Calculations on the reaction CH2CC(O)CHCCC* → CHCC(O)CHCCC* + H* on Ir(211) with harmonic transition-state theory on rev-vdW-DF2 (remark: this method missed its lab check on barriers) yield a log10 kf(200 °C) in s⁻¹ of 5.2, a log10 kf(300 °C) in s⁻¹ of 6.6, a log10 kf(400 °C) in s⁻¹ of 7.6 and a 300 °C reverse rate constant per site at unit coverages, log10(k/s⁻¹) of 3.8. With RPBE//r2SCAN+rVV10, we obtain for the reaction MoF6 → MoF5* + F* (dissociative adsorption) on bare Mo(110) (1.12 nm² cell) (remark: r2SCAN+rVV10 missed its lab check on barriers; a barrierless path may exist; a higher saddle may lie on the way; a lower path may exist; a structure isn't fully relaxed; other bonds change too; the path was followed in a higher electronic state; the saddle covers only a later part of the step) an activation barrier relative to the start of the reaction pathway of 2.24 eV, a transition-state energy relative to the separated reactants of -1.46 eV and a barrier for the reverse reaction of 1.85 eV. With HSE06 on r2SCAN geometries, we obtain for an O atom (bonded to 2 Ga and 1 Zn; 3.66 Å from the defect) at an O vacancy (charge 0; the missing O was bonded to 1 In, 1 Ga and 2 Zn; nearest metals Ga at 1.5 Å, Zn at 1.5 Å, Zn at 2.3 Å, In at 2.7 Å and Ga at 3.4 Å) in amorphous multicomponent oxide with In, Ga and Zn cations in a mole ratio of 1:3:2 (remark: such values missed their lab check; a learned potential made the glass) a C_Q(¹⁷O) of 4.57 MHz. With r2SCAN+rVV10//rev-vdW-DF2, we obtain for cubic copper oxide (Cu2O) (Pn-3m) (remark: not checked against measurements) a heat of formation of -0.49 eV per atom. Experiment gives it a formation enthalpy of -166.7 kJ/mol (cubic, 298 K). With DFT-r2SCAN, we obtain for an In atom (bonded to 6 O; 2.52 Å from the defect) at interstitial H (charge +1; as a hydroxyl; nearest metals Ga at 2.4 Å, In at 2.5 Å, Ga at 2.5 Å, In at 2.5 Å and In at 2.6 Å) in amorphous In-Ga oxide (In:Ga = 3:1) (remark: not checked against measurements; a learned potential made the glass; the structure isn't a minimum in HSE06; without the cell's charged background, about 0.2 eV higher per unit of positive charge; with the core hole its sign may differ) an initial-state In 1s binding energy relative to the average for indium in the defect-free film of 0.25 eV and an initial-state indium 1s core-electron binding energy minus that of the same atom without the defect of 0.06 eV. Calculations on polar orthorhombic (Pca21) HfO2 with Bi on 12.5% of the cation sites and compensating vacancies on 3.12% of the O sites (stress-free, one quasi-random Hf28Bi4O62 cell, uniform polarization reversal with the polar and spacer layers swapping roles) with DFT-PBEsol (remark: the same calculation in r2SCAN+rVV10 missed its lab check; real films switch at far lower fields) yield a forward intrinsic coercive field (maximum-slope estimate from the switching path) of 11.4 MV/cm and an intrinsic coercive field from the maximum slope of the switching path, backward of 4.5 MV/cm. Calculations on the etch step (*Si)2(*SiH)SiH + H(g) → (*Si)2SiH2 + *SiH (H• breaking the Si-Si dimer bond; doped with As; As in place of a subsurface Si, two bonds from the site) on H-terminated Si(100)-(2×1), one H per dimer atom (1.18 nm² cell) with HSE06-D3(BJ)//r2SCAN+rVV10 (remark: not checked against measurements) yield a ΔE_rxn (separated reactants → product) of -1.83 eV and a ΔE_rxn (separated reactants → product, most favourable site found) of -1.87 eV. With rev-vdW-DF2 on r2SCAN+rVV10 geometries, we obtain for one CO molecule in hydrogenated amorphous silicon nitride (a-SiN:H, 20 at.% H, Si44N62H26 supercell) (at one cell's bottleneck, in a ring of 9 Si and 9 N atoms, centred 1.87 Å from the nearest atom of the undisturbed glass, closest contact C to H 1.84 Å) (remark: not checked against measurements; the glass is a bond-switching model; for the intact gas, which may also react with the glass) an Ea for permeation (highest transition state on the easiest route through the glass vs. the free gas) of 1.15 eV and a diffusion barrier (highest point on the lowest-barrier path through the glass, relative to the lowest-energy site) of 1.60 eV.